DFT results

Task: estimate the PBEsol+DMFT result for the Mo-Ir-Co compound MoIr2Co [Ama2] (+3% strain along [100], no Poisson relaxation).
Answer: calculated electronic band gap 0.00 eV

Task: estimate the BEEF-vdW result for NiAs-type IrSn ((11-20) biaxial strain, ε = +0.75%).
Answer: calculated electronic band gap 0.00 eV